PET-OMAD-S (machine-learned potential) run on MgZn2O3 [Cm], +1.5% biaxial strain in the (001) plane finished: atomic volume = 12.0 Å³ per atom